DFT results

| crystal | symmetry | method | remark | formation energy [eV per atom] |
|---|---|---|---|---|
| Na4GaI5 | I4/m, No. 87 | SCAN | doubtful: it includes the strain energy of another functional's geometry | -1.3 |
| ordered Zr3.5Ti0.5CN | Imm2, No. 44 | r2SCAN | - | -1.0 |
| Li2TlSbO4 | I-42m, No. 121 | LDA | doubtful: it includes the strain energy of another functional's geometry | -1.7 |
| Rb2NaIrCl6 | Fm-3m, No. 225 | MACE-MPA-0+D3(BJ) (machine-learned potential) | - | -1.6 |